Calculated properties

Formula & Symmetry & Case & Method & Remark & Result \\
\hline
beta-Ga2O3 & C2/m & S on O's site next to a vacancy of O, on the O site with 3 Ga neighbours at a mean 1.91 Å and the O site with 3 Ga neighbours at a mean 1.87 Å, net spin 1 μB at charge +1 and 0 μB at charge 0, in a metastable form at charge +1 & HISS & one charge is never the lowest (negative U); this method missed its lab check & transition level above valence band (+1/0) 2.67 eV; transition level below conduction band (+1/0) 2.72 eV \\
pristine Rh(111) slab & - & band of the symmetric C-H stretch of CH3 bonded to Si (3 modes per cell) at the reacting site after the step SiMe3(NMe2) → SiMe3* + NMe2*, 1.0 nm² per periodic cell & rev-vdW-DF2 & the product may have lower forms & mean length of the stretching bonds 1.106 Å \\
rutile stannic oxide & No. 136 & point defect Tc$_\text{Sn}$, charge 0, spin 3/2, about D2h symmetry, nucleus: Sn with 6 O at 2.06 to 2.07 Å, 3.71 Å from the atom with the most spin, mean of 4 alike, the lower in isotropic coupling's size of 2 such & PBEsol on HSE06 geometries & the isotropic part lacks core polarization & isotropic ¹¹⁹Sn hyperfine coupling a -52.8 MHz; axial ¹¹⁹Sn hyperfine coupling b (A∥ = a + 2b) -1.78 MHz \\
clean Si(001)-(2×1) under +1.5% biaxial strain & - & reaction Ge2H6(g) → GeH3* + GeH3* (dissociative adsorption; the two halves go to facing atoms of two dimer rows) at whichever two nearby dimer atoms give the lowest path (bare Si and bare Si), in-plane supercell area 2.44 nm² & r2SCAN+rVV10 & this method missed its lab check on barriers; a barrierless path may exist; a spin crossing wasn't calculated; the path was followed in a higher electronic state & activation barrier (from the adsorbed state) 0.65 eV \\
pristine Cu(111) slab & - & band of the C-O stretch of CO bonded to Mo (the higher in wavenumber of 2 such; one mode per cell) at the reacting site after the step Mo(CO)6 → Mo(CO)5* + CO*, 0.9 nm² per periodic cell & DFT-PBEsol & not checked against measurements; the product may have lower forms & infrared intensity (per cell, field normal to the surface) 610 km/mol \\
tetragonal Al$_{3}$Os$_{2}$ & No. 139 & unsupported (110) film with a thickness of 1.1 nm, made, 5-atomic-layer-thick film & RPBE on rescaled r2SCAN geometries & this method missed its lab check on elements' work functions & work function 4.67 eV \\
2H-MoS2 (P63/mmc) with Cl on 2.08% of the S sites (7.7×10²⁰ cm⁻³) & - & bulk layered crystal, periodic array of neutral dopants, at the undoped r2SCAN+rVV10 lattice, site symmetry m, no spin-orbit coupling & r2SCAN on r2SCAN+rVV10 geometries & not checked against measurements; another form is close in energy, and other methods may prefer it; other states lie between the host-like edges & theoretical change in the band gap on doping (between the host-like band edges) -0.039 eV \\
hexagonal Ta$_{5}$N$_{6}$ & No. 193 & point defect Ge$_\text{i}$ & DFT-r2SCAN & - & Bader charge of Ge 1.73 e; magnetic moment of Ge 0 μB; relaxation volume 7.1 Å³; shortest Ge-N distance 2.09 Å \\
Si–O bond cleavage in Si(OSiH$_{3}$)$_{3}$-OSiH$_{3}$ (SiO$_{2}$ cluster model) by HF$_{2}$⁻ and NH$_{4}$⁺ in aqueous solution & - & 3 more waters included explicitly, 1 mol dm⁻³ etchant with its components already associated, proceeds associatively & LC-ωPBE-D3(BJ)/SMD//B3LYP-D4 & this method missed its lab check; the change with temperature is unreliable & log10 of the Eyring rate per bond in s⁻¹ (80 °C, 1 mol/L of preassociated etchant) 2.4 \\
hafnium zirconate & No. 7 & H$_\text{i}$-Ti$_\text{Hf}$ associate, polar orthorhombic phase, Hf and Zr in alternate (001) planes, charge 0, C1 symmetry, local vibrational mode: the 2nd highest of 3, a bend or wag of H across its bond to O & HSE06 at r2SCAN's lattice & - & harmonic wavenumber 925 cm-1 \\
hydroxylated hexagonal La2O3(0001), with 10.0 OH per nm² & - & surface O atom (bonded to H and 3 La; 0.3 Å below the adsorbate-free surface's top heavy atom; one of 2 alike) beside reacted SiCl4 (split into Cl3Si (on O) and Cl (on La)), coverage 0.83 per nm² & HSE06 ΔSCF on r2SCAN+rVV10 geometries & its lab check passed, but had no case like this; one of several forms of this termination; the surface is metastable, as it has a lower form; other products may be lower; a little less sure, as it converged slowly & core-level O 1s binding energy (from the vacuum level of the adsorbate-free surface, calibrated to one measured line) 534.13 eV \\
corundum (aluminium oxide) & - & N$_\text{O}$-Hf$_\text{Al}$ associate, charge +1, spin 1/2, about C1 symmetry, nucleus: O with 4 Al at 1.85 to 2.02 Å, 2.62 Å from the atom with the most spin & DFT-HSE06 & - & isotropic ¹⁷O hyperfine coupling a -15.4 MHz; axial ¹⁷O hyperfine coupling b (A∥ = a + 2b) -7.90 MHz; quadrupole coupling eQVzz/h of ¹⁷O 2.31 MHz; field-gradient asymmetry η 0.52; net spin on the atom (in its Voronoi cell) 0.044 electrons; net s spin on the atom (in its PAW sphere) 0.002 electrons \\
sphalerite (zinc(II) sulfide) & - & point defect Ti$_\text{Zn}$, net spin moment: 1 μB for charge +1, 2 μB for charge 0 & DFT-HSE06 & such values missed their lab check & emission width at 0 K (electron capture at charge +1) 0.26 eV; emission width at 0 K (hole capture at charge 0) 0.26 eV \\
Ru_Co at the Σ9 (221)[1$\bar{1}$0] STGB in fluorite-type CoSi$_{2}$ & - & 2.36 at/nm² of solute & DFT-r2SCAN & - & shortest Ru-Si distance 2.34 Å; shortest Ru-Co distance 2.73 Å; Bader charge of the Ru solute -1.21 e; expansion normal to the boundary, relative to the clean one 0.04 Å \\
Mo & Im-3m & randomly placed Cl atoms on Mo sites, 3.0 per 100 lattice sites, atoms at rest, averaged over directions & PBEsol + Kubo-Greenwood & - & residual resistivity 27.7 μΩ cm; residual resistivity per defect concentration 9.2 μΩ cm per % of sites \\
bare W(110) & - & one impact of a neutral 25 eV O atom, incident along the normal, on a line that passes 0.87 Å from W at the top and 0.84 Å from W 2.1 Å below the top, slab at 0 K & PBEsol molecular dynamics & not checked against measurements; one trajectory, not a mean & greatest depth of the O (below the host's highest atom, negative above it) -0.49 Å; greatest recoil energy of any of the slab's atoms 3.46 eV \\
B absorbed interstitially just under the Si-terminated (112) surface of WSi$_{2}$ (tetragonal) & - & energetically most favourable site up to 2.15 Å into the slab, at 1.2 B atoms per square nanometre & rev-vdW-DF2 & - & vibrational frequency of B in the fixed host (lowest of three modes) 381 cm⁻¹; vibrational frequency of B in the fixed host (middle of three modes) 579 cm⁻¹; vibrational frequency of B in the fixed host (highest of three modes) 620 cm⁻¹ \\
RuAl & Pm-3m & Bi migration by the vacancy mechanism, on Ru's site, paired with a vacancy of Ru, rich limits set by the pure elements or spontaneous vacancies, ignoring other compounds & DFT-r2SCAN & this method missed its lab check; may not be converged with the cell's size; an upper bound; diffusion in real samples may be far faster & activation energy of diffusion with equilibrium vacancies (Ru-rich) 3.92 eV; activation energy of diffusion with equilibrium vacancies (Al-rich) 2.49 eV \\
elementary step CH$_{2}$C(CH$_{2}$)NH* → CH$_{2}$C(CH$_{2}$)N* + H* on the Al/Cu-terminated η2-CuAl(001) surface, with cell axes ordered b < c < a & - & - & rev-vdW-DF2 & not checked against measurements & reaction energy (each species adsorbed separately) 0.37 eV \\
α-cristobalite SiO$_{2}$ cut along the (101) plane and hydroxylated to 4.9 Q³ Si–OH groups per nm² & - & etch step (*O)3SiF + HCl(g) + H2O(g) → (*O)2SiClF + *OH + H2O(g) (HCl breaking the Si-O back bond, with H2O as the proton's relay), A$_{cell}$ = 1.63 nm² & transition-state theory on HSE06-D3(BJ)//r2SCAN+rVV10 with a ωB97M-V cluster correction & r2SCAN+rVV10 missed its lab check on barriers; a higher saddle may lie on the way; a proton is already shared or passed in the adsorbed state; the products lie above the transition state; this method's largest rise lies between other states & log10 of the rate constant of crossing the barrier in s⁻¹ (from the adsorbed state, 25 °C) -17.8; log10 of the rate constant of crossing the barrier in s⁻¹ (from the adsorbed state, 250 °C) -4.2; log10 of the rate constant of crossing the barrier in s⁻¹ (from the adsorbed state, 600 °C) 3.2 \\
the aqueous cleavage of the Zn-Te bond of Zn(OH)(H2O)2-TeH (a cluster model of ZnTe) by H3PO4 & - & 3 further explicit waters, etchant at 1 mol/L, a path on which the metal first binds the new group & r2SCAN-D4/SMD//B3LYP-D4 & this method missed its lab check; the metal has fewer neighbors than in many solids, so may react far more easily than its film; the metal may hold too few waters; ωB97M-V's barriers on metals are below measured ones & Gibbs energy barrier at 25 °C (largest rise from the reactants or any minimum reached first) 46.0 kJ/mol; log10 of the Eyring rate per bond in s⁻¹ (25 °C, 1 mol/L of etchant) 4.7 \\
Ga-Zn-O in the amorphous phase (Ga:Zn at. ratio 1:2) & - & Zn atom (neighbours O at 1.90, 1.96 and 2.09 Å; nearest metal Ga at 2.57 Å; 1.41 Å from the defect) at an O vacancy (charge +1; the missing O was bonded to 2 Ga and 1 Zn; nearest metals Zn at 1.4 Å, Ga at 2.1 Å, Ga at 2.5 Å, Ga at 2.7 Å and Ga at 3.3 Å) & LAK on r2SCAN geometries & a learned potential made the glass; this form is never the stable one in HSE06 & net s spin on the atom (in its PAW sphere) 0.024 electrons; net p spin on the atom (in its PAW sphere) 0.035 electrons; net d spin on the atom (in its PAW sphere) 0.031 electrons \\
an isolated pair of neutral Re and Ir atoms & - & lowest electronic state found, the interaction energy over the bare nuclei's repulsion & scalar-relativistic r2SCAN & not checked against measurements; lacks spin-orbit coupling, which matters here & screening function (1.8 Å apart) -6e-06; screening function (2 Å apart) -8.18e-05 \\
intermediate II of the aqueous-phase hydrolysis of Si–N in Si(NH$_{2}$)$_{2}$(OH)–NHSiH$_{3}$ (silicon nitride cluster) & - & 2 further explicit waters, in pure water, associative path; at this point: adduct & ωB97M-V/SMD//B3LYP-D4 & - & Si-N Wiberg bond order (bond to the leaving group) 0.41; intrinsic atomic orbital charge on the central Si 1.78 e; intrinsic atomic orbital charge on the leaving N -0.96 e \\